Calculated properties

## rock-salt lead sulfide, Gd-on-Pb substitution, growth conditions giving the lowest defect formation energy
r²SCAN+rVV10 with HSE06 band edges results
remark: further charges may be stable
ΔEf(q = +1) with the Fermi energy at the VBM: -0.55 eV
ΔEf(q = 0) with the Fermi energy at the VBM: 0.26 eV

## GaAs(100)/ZnGeAs2(100) heterojunction, coincidence cell 2
r²SCAN+rVV10 with dielectric-dependent hybrid r²SCAN band edges results
remark: not checked against measurements
valence band lineup (GaAs measured from ZnGeAs2): -0.17 eV
conduction band lineup (GaAs measured from ZnGeAs2): 0.21 eV

## monoclinic barium rhodium nitride (Ba6RhN) (space group C2/m)
r²SCAN+rVV10 results
plasma frequency: 1.21 eV
vF,rms: 2.13 ×10⁵ m/s
bulk resistivity × electron mean free path: 76.6 ×10⁻¹⁶ Ω m²
lowest free-carrier plasma energy: 0.88 eV
ωp,max: 1.49 eV
product of resistivity and electron mean free path along the most favourable axis: 54.2 ×10⁻¹⁶ Ω m²

## tetragonal intermetallic BaAuZnSn2 (space group I-4m2)
r2SCAN results
Vzz(Au): -9.43 ×10²¹ V/m²
η of the EFG at Au: 0.00

## hexagonal strontium gallium germanide (SrGaGe) (space group P63/mmc), neutral Ge-site vacancy, germanium-rich environment
r2SCAN results
remark: ends as Ga on Ge's site, 4.9 Å from a vacancy of Ga
E_form: 0.6 eV

## trigonal ordered Ge0.5Si0.5O2 (space group P3121), holes
HSE06+SOC results
remark: The holes are so heavy that they may hop rather than move in bands, which the calculation assumes
largest ratio of power factor to scattering time at 300 K: 13 ×10¹⁰ W/(m K² s)
largest ratio of power factor to scattering time at 600 K: 14 ×10¹⁰ W/(m K² s)

## rhombohedral zinc manganese telluride (ZnMnTe2) (space group R3m)
r²SCAN+rVV10 results
square root of the per-axis mean-square displacement (MSD) of Zn at 298 K: 0.136 Å
square root of the per-axis mean-square displacement (MSD) of Mn at 298 K: 0.141 Å
square root of the per-axis mean-square displacement (MSD) of Te at 298 K: 0.125 Å

## CuS(0001) on a BaO2H2(001) substrate
r²SCAN+rVV10 with HSE06 band edges results
remark: this method failed a lab check: a barrier's change between two metals on one substrate
barrier height ΦBn: 5.30 eV
barrier height ΦBp: 1.18 eV

## RbCdAuS2 (space group Pcca)
r²SCAN+rVV10 results
Vzz(Au): -55.5 ×10²¹ V/m²
η of the EFG at Au: 0.28
absolute value of eQV_zz/h at the gold nucleus: 734 MHz
highest ν_NQR(Au): 372 MHz

## a-SiN1.333, Ru-on-Si substitution, mean of the individual site values
HSE06 results
remark: this method missed its lab check in oxides; a learned potential made the glass; only 3 of 6 sites gave a value
vertical CTL (+2 → +1) vs. VBM: 0.79 eV
unrelaxed charge transition level, energy below E_CBM, +2 → +1 in the +2 geometry: 3.37 eV

## tetragonal AgMnLa2As2O2 (space group P-4m2)
r2SCAN results
square root of the c-axis mean-square displacement (MSD) of La at 298 K: 0.088 Å
root-mean-square displacement of lanthanum perpendicular to the c axis at 298 K: 0.076 Å
square root of the c-axis mean-square displacement (MSD) of Mn at 298 K: 0.106 Å
root-mean-square displacement of manganese perpendicular to the c axis at 298 K: 0.088 Å
square root of the c-axis mean-square displacement (MSD) of Ag at 298 K: 0.157 Å
root-mean-square displacement of silver perpendicular to the c axis at 298 K: 0.102 Å

## monoclinic indium neptunium bromide (In3NpBr7) (space group Cm)
r²SCAN+rVV10 shifted to the HSE06 gap results
computed absorption edge offset above Eg: 0.23 eV
photon energy hν at the 10 per micron onset of direct absorption: 1.37 eV
optical absorption coefficient for vertical transitions at a wavelength of 589 nm: 2.0 per μm
ideal solar cell efficiency for a 0.5 μm thick absorber with direct absorption only: 26.2 %

## Zr3NiIr2In2Al (space group Amm2)
r2SCAN results
absolute value of eQV_zz/h at the iridium nucleus: 813 MHz
highest ν_NQR(Ir): 415 MHz

## rhombohedral intermetallic Sr2Pt3Cu (space group R-3m)
r2SCAN results
Vzz(Pt): -29.4 ×10²¹ V/m²
η of the EFG at Pt: 0.45

## Cr3AlC2 (space group P63/mmc)
r²SCAN+SOC results
magnetocrystalline anisotropy coefficient: -0.24 MJ/m³
E_MCA: -0.032 meV per magnetic atom

## Co4RhPt3 (space group C2/m)
r²SCAN+SOC results
magnetocrystalline anisotropy coefficient: 3.81 MJ/m³
E_MCA: 0.63 meV per magnetic atom
anisotropy field: 8.9 T
magnetic hardness parameter κ: 2.03
theoretical limit of the magnetic energy product (BH)_max: 231 kJ/m³

## monoclinic barium palladium osmium oxide (Ba2PdOsO6) (space group C2/m)
r2SCAN results
Vzz(Os): -33.3 ×10²¹ V/m²
η of the EFG at Os: 0.02

## Na2Ti2As2O (space group I4/mmm)
r²SCAN0 results
enthalpy of formation: -1.5 eV/atom

## trigonal SnAs4Te7 (space group P-3m1), electrons
HSE06+SOC results
largest ratio of power factor to scattering time at 300 K with a thermopower of at least 100 μV/K in magnitude: 1.9 ×10¹⁰ W/(m K² s)

## rhombohedral cobalt gold germanide (Co2AuGe4) (space group R-3m)
r2SCAN results
Vzz(Co): -0.23 ×10²¹ V/m²
absolute value of eQV_zz/h at the cobalt nucleus: 2.31 MHz
highest ν_NQR(Co): 0.496 MHz
Vzz(Au): -32.6 ×10²¹ V/m²
η of the EFG at Au: 0.00

## trigonal intermetallic Ca6IrPt (space group P-31c), 193Ir Mössbauer spectrum
r2SCAN results
quadrupole splitting (QS) at the Ir site: 0.38 mm/s
Vzz(Ir): 2.48 ×10²¹ V/m²
η of the EFG at Ir: 0.00

## monoclinic thallium lanthanum dysprosium telluride (Tl3La2DyTe6) (space group C2/m)
HSE06 results
remark: 4f levels left out
computed band gap including spin-orbit coupling: 1.10 eV
computed minimum direct band gap with spin-orbit coupling: 1.70 eV

## Rh0.062Ge0.938Se (space group Pnma), random alloy
r²SCAN+rVV10 results
remark: The cell didn't keep the structure that is given, since its layers have bonded to each other (one Rh-Se contact between them has closed from 3.36 to 2.47 Å), so its values are those of a distorted form
ΔH_mix: 25.6 meV atom⁻¹
regular-solution interaction parameter: 0.875 eV per shared site
net magnetic spin moment μ_spin: 0.03 μ_B/atom
calculated density: 5.56 g/cm^3
unit-cell volume increase over the Vegard value: -1.4 %

## tetragonal intermetallic RhPd3Pt2 (space group P4/mmm)
r²SCAN+SOC results
magnetocrystalline anisotropy coefficient: 3.82 MJ/m³
E_MCA: 2.1 meV per magnetic atom
anisotropy field: 24 T
magnetic hardness parameter κ: 5.57
theoretical limit of the magnetic energy product (BH)_max: 31 kJ/m³

## rhombohedral intermetallic CaCo2Ga (space group R-3m)
r²SCAN+SOC results
magnetocrystalline anisotropy coefficient: 0.030 MJ/m³
E_MCA: 0.0070 meV per magnetic atom

## FeAuO4 (space group I41md)
r²SCAN+U results
Vzz(Au): -3.15 ×10²¹ V/m²
η of the EFG at Au: 0.66
absolute value of eQV_zz/h at the gold nucleus: 41.6 MHz
highest ν_NQR(Au): 22.3 MHz

## orthorhombic zirconium iridium nitride (Zr6IrN4) (space group Cmcm)
r2SCAN results
Vzz(Ir): 35.2 ×10²¹ V/m²
η of the EFG at Ir: 0.51
absolute value of eQV_zz/h at the iridium nucleus: 695 MHz
highest ν_NQR(Ir): 363 MHz

## tetragonal intermetallic MnRhAl2 (space group P4/mmm)
r²SCAN+SOC results
magnetocrystalline anisotropy coefficient: 0.60 MJ/m³
E_MCA: 0.20 meV per magnetic atom
anisotropy field: 2.7 T
magnetic hardness parameter κ: 1.54
theoretical limit of the magnetic energy product (BH)_max: 63 kJ/m³

## triclinic cesium cobalt plutonium oxide (Cs2CoPu3O12) (space group P-1)
r²SCAN+U results
enthalpy of formation: -2.3 eV/atom

## Pt3Sn(111) on Si2N2O(110) (sinoite structure)
r²SCAN+rVV10 results
remark: this method failed its lab check
contact angle (CA): 59 deg

## orthorhombic yttrium rhodium nitride (Y3RhN) (space group Cmcm)
r2SCAN results
volume: 20 Å^3/atom

## hexagonal intermetallic Zr10Ir3Pt3 (space group P-62m)
r2SCAN results
shear modulus G: 48.4 GPa
elastic modulus: 132 GPa
universal anisotropy index (5G_V/GR + KV/KR − 6): 0.10